First-principles data

Co2Ni7 in P-31m, trigonal, (11-20) surface plane, 6.4 Å thick
functional: DFT-LDA
mean density of states in a window of roughly ±0.2 eV centred on EF: 1.456 states/eV per atom
near-EF spin polarization: -76.67 %
maximum local spin moment: 1.710 Bohr magnetons

LiSrZnF6 in P312, trigonal
functional: HSE12s
mean density of states in a window of roughly ±0.2 eV centred on EF: 0.955 states/eV per atom

WAs2 in Cmc21, orthorhombic, (010) surface plane, 5.9 Å thick
functional: DFT (PBEsol)
mean density of states in a window of roughly ±0.2 eV centred on EF: 0.763 states/eV per atom

Pd2GeSi in P21, monoclinic, (100) surface plane, 9.8 Å thick
functional: r2SCAN+rVV10
mean density of states in a window of roughly ±0.2 eV centred on EF: 0.295 states/eV per atom